First-principles data

The recoil ejection of Ge from the surface of pristine Si0.5Ge0.5(100) in the p(2×2) asymmetric-dimer configuration (kick 25° from the outward normal at a random open azimuth to the Ge atom, which has 2 Ge-Ge and 1 Ge-Si bonds to the surface and is outermost, 1.22 nm² cell at 0 K) was studied in PBEsol on r2SCAN geometries (remark: not checked against measurements), where its unrelaxed binding energy of Ge (cost of removal as a neutral atom, all atoms fixed) equals 5.57 eV.

The recoil ejection of SiF2 from the surface of clean Si(100)-p(2×2) buckled-dimer surface after addition of 8.5 F atoms per nm² (kick along the outward normal to the group SiF2 as a whole, which has 2 Si-Si bonds to the surface and whose Si lies 1.49 Å below the highest atom, 1.18 nm² cell at 0 K) was studied in HSE06 on r2SCAN geometries (remark: the same calculation in r2SCAN missed its lab check on differences between elements' cohesive energies), where its ΔE for removal of neutral SiF2 to infinity (all atoms frozen) equals 3.33 eV.

The recoil ejection of F from the surface of rearranged form of amorphous SiO2 with OH, then modified (added HF: 0.7 per nm²) (kick along the outward normal to the F atom, which has 1 F-Si bond to the surface and lies 1.47 Å below the highest atom, 1.45 nm² cell at 0 K) was studied in PBEsol on r2SCAN geometries (remark: not checked against measurements; a learned potential made the glass), where its unrelaxed binding energy of F (cost of removal as a neutral atom, all atoms fixed) equals 7.41 eV.

The recoil ejection of WCl from the surface of Cl/W(110) at a coverage of 4.7 atoms/nm² (kick along the outward normal to the group WCl as a whole with ligands that it shared with its neighbours, which has 10 W-W, 1 W-Cl and 2 Cl-W bonds to the surface and whose W lies 1.83 Å below the highest atom, 0.85 nm² cell at 0 K) was studied in RPBE on r2SCAN geometries (remark: the same calculation in r2SCAN missed its lab check on differences between elements' cohesive energies), where its ΔE for removal of neutral WCl to infinity (all atoms frozen) equals 9.16 eV.

Within RPBE on r2SCAN geometries, the recoil ejection of NH2 from the surface of rearranged NH2/NH-functionalized a-Si3N4 surface (kick along the outward normal to the group NH2 as a whole, which has 1 N-Si bond to the surface and whose N lies 0.75 Å below the highest atom, 1.16 nm² cell at 0 K) (remark: not checked against measurements; a learned potential made the glass) is found to have a ΔE for removal of neutral NH2 to infinity (all atoms frozen) of 4.64 eV.

Within RPBE on r2SCAN geometries, the recoil ejection of TiO from the surface of initially bare TiN(100), then modified (N replaced by O: 1.4 per nm²) (kick along the outward normal to the group TiO as a whole with ligands that it shared with its neighbours, which has 4 Ti-N and 4 O-Ti bonds to the surface and whose Ti lies 0.20 Å below the highest atom, 0.71 nm² cell at 0 K) (remark: not checked against measurements) is found to have a ΔE for removal of neutral TiO to infinity (all atoms frozen) of 10.86 eV.

Within RPBE on r2SCAN geometries, the recoil ejection of Ge from the surface of bare Ge(100)-p(2×2) surface with asymmetric dimers (kick along the outward normal to the Ge atom, which has 4 Ge-Ge bonds to the surface and lies 1.62 Å below the highest atom, 1.28 nm² cell at 0 K) (remark: the same calculation in r2SCAN missed its lab check on differences between elements' cohesive energies) is found to have an unrelaxed binding energy of Ge (cost of removal as a neutral atom, all atoms fixed) of 5.50 eV.

The recoil ejection of Cu from the surface of H/Cu(111) at a coverage of 13.7 atoms/nm² (kick along the outward normal to the Cu atom, which has 9 Cu-Cu and 3 Cu-H bonds to the surface and lies 0.79 Å below the highest atom, 0.66 nm² cell at 0 K) was studied in r2SCAN (remark: this method missed its lab check on differences between elements' cohesive energies), where its unrelaxed binding energy of Cu (cost of removal as a neutral atom, all atoms fixed) equals 5.24 eV.